Q: What does BLYP give for cerium nickel carbide (CeNiC2) (Amm2)?
A: The formation energy from the elements is -0.2 eV per atom.

Experiment gives Cu2CdSnSe4 (I-42m) a = 5.832 Å (tetragonal).
Q: What does AM05 give for stannite copper cadmium tin selenide?
A: The lattice parameter a is 5.819 Å and the lattice constant c is 11.446 Å.